With r²SCAN+rVV10, we obtain for the reaction Al-N-H* + TaCl5 → Al-N-TaCl4* + HCl (next cycle's ligand exchange; following N-H* + AlMe3 → N-AlMe2* + CH4 and then N-AlMe2* + NH3 → N-AlMe(NH2)* + CH4 and then N-AlMe(NH2)* + NH3 → N-Al(NH2)2* + CH4; the grafted Al is bonded to one N and two NH2 of the surface) on β-Si3N4(0001) with 6.0 NH2 and 6.0 NH per nm² (1.50 nm² cell) a zero-point energy of the transition state relative to that of the isolated reactants of -0.11 eV and a ΔZPVE from isolated reactants to isolated products of -0.13 eV.